Formula & Space group & Theory & Result \\
\hline
SrAg5Cd & I-4m2 & HSE12s & density of states within about 0.2 eV of the Fermi level 0.392 states/eV per atom \\
LaY$_{2}$Au$_{2}$Zn & I4mm & r²SCAN+SOC & density of states within about 0.4 eV of the Fermi level 0.681 states/eV per atom; energy of mixing from Y3Au2Zn and La3Au2Zn in the P4/mmm structure 19.74 meV/atom \\